Simulation summary

We ran rVV10 on cubic antiperovskite Na3SeH and found that its polycrystalline longitudinal sound velocity is 4.630 km s⁻¹, its polycrystalline transverse sound velocity is 2.834 km s⁻¹ and its θ_D from elastic constants is 352.0 K. We ran HSE06 hybrid DFT on the IrSc6Sb2 (10-10) surface [P-62m] (19.8 Å thick film) (remark: doubtful: it includes the strain energy of another functional's geometry) and found that its surface energy is 0.94 J m⁻². When an I-on-Te substitution (I_{Te}) (site 2 of 3) in monoclinic tantalum(IV) telluride [C2/m] (1 in every 18 substituted) is calculated with HSE06+D3(BJ) (remark: doubtful: the cells may differ in a second way, such as a distortion that only some of them made, so their differences needn't come from the stated change), the N(E) within ~0.4 eV of E_F is 0.253 states/eV per atom. When Mo substituting for In (site 2 of 2) in epsilon-InSe [P-6m2] (1 in 16) is calculated with r2SCAN+rVV10, the lattice parameter a is 4.024 Å, the lattice parameter c is 16.74 Å, the avg. dopant–NN distance (4 neighbors) is 2.556 Å and the lattice volume change on a per-atom basis is -0.343 %. We ran HISS on the RuAsSe (100) surface [P21/c] (11.2 Å thick film) and found that its theoretical minimum direct band gap is 1.020 eV. When a Pd-on-Cu substitution (Pd_{Cu}) (site 2 of 5) in Cu5Ni2Co3 [P3m1] (5% Pd substitution) is calculated with GGA-PBEsol, the lattice parameter a is 2.487 Å, the lattice parameter c is 20.46 Å, the avg. dopant–NN distance (12 neighbors) is 2.531 Å and the lattice volume change on a per-atom basis is 0.975 %. When the CoNbGe (001) surface [Pnma] (14.2 Å thick film) is calculated with r2SCAN+rVV10+SOC, the N(E) within ~0.2 eV of E_F is 0.737 states/eV per atom. We ran r2SCAN meta-GGA on a neutral interstitial Li atom (Li_{i}) in cadmium monoxide [Fm-3m] (supercell of 32 atoms) and found that its largest host-atom relaxation distance is 0.281 Å.